Simulation summary

compound, space group, system, theory, remark, result
Ba₂O₅Sb₂, P2₁/c, -, r2SCAN meta-GGA, doubtful, hole mass (harmonic mean over directions) 1.236 m_e
SSe₅Sn₃, -, "two-dimensional structure, +2% equibiaxial in-plane strain", RPBE, -, calculated band gap 1.00 eV